{"compound": "CaYPS", "space_group": "R3m, no. 160", "system": "(112̄0) surface", "method": "r2SCAN+rVV10", "surface energy [J/m²]": 1.39}
{"compound": "Cs₂LuGaO₄", "space_group": "P1, no. 1", "system": "(11̄1) surface", "method": "r2SCAN meta-GGA", "surface energy [J/m²]": 0.73}
{"compound": "W₂B", "space_group": "I4/mcm, no. 140", "system": "(101) surface", "method": "r2SCAN meta-GGA", "surface energy [J/m²]": 3.50}
{"compound": "IrSbTe", "space_group": "P213", "system": "(210) surface", "method": "r2SCAN meta-GGA", "surface energy [J/m²]": 1.32}
{"compound": "tetragonal GeS2", "space_group": "I-42d", "system": "(112) surface", "method": "r2SCAN+rVV10", "surface energy [J/m²]": 0.59}
{"compound": "ordered In₀.₈Ga₀.₂N", "space_group": "Pna2₁, no. 33", "system": "(150) surface", "method": "r2SCAN+rVV10", "surface energy [J/m²]": 1.70}
{"compound": "BaPd3Sb4", "space_group": "Cmcm", "system": "(113) surface", "method": "r2SCAN meta-GGA", "remark": "perhaps lowered by a distortion", "surface energy [J/m²]": 0.48}
{"compound": "(B₃P₄H₁₆)(BF₄)", "space_group": "Cm, no. 8", "system": "(111̄) surface", "method": "r2SCAN+rVV10", "surface energy [J/m²]": 0.20}